Computed values

transition-state theory on r2SCAN+rVV10 (no better than guessing on published processes) gives the initial uptake of bis(ethylbenzene)molybdenum with no inhibitor on Mo(110) (bare) versus the hydroxylated monoclinic ZrO$_{2}$($\bar{1}$11) surface (4.5 bridging OH groups per nm²) (precursor at 10 Pa) (remark: this method missed its lab check on sticking probabilities; first steps on ideal surfaces, not a film's selectivity; the limits are for a further step that takes 1 s or no time; this approach missed its lab check on selectivity; uptake on Mo(110) may be too high; uptake on ZrO2 is rough) a minimum log10 ratio of the uptake rate on Mo(110) to that on ZrO$_{2}$ at 150 °C of 8.2, a minimum log10 ratio of the uptake rate on Mo(110) to that on ZrO$_{2}$ at 250 °C of 7.7, a minimum log10 ratio of the uptake rate on Mo(110) to that on ZrO$_{2}$ at 350 °C of 7.3, an upper estimate of log10 of the uptake rate on Mo(110) relative to ZrO$_{2}$ at 150 °C of 12.6, an upper estimate of log10 of the uptake rate on Mo(110) relative to ZrO$_{2}$ at 250 °C of 11.5 and an upper estimate of log10 of the uptake rate on Mo(110) relative to ZrO$_{2}$ at 350 °C of 10.5.